Computed values

GGA-PBE predicts that GaAl2BP4 in Cm has an avg. 1NN shell distance (P site) of 2.253 Å.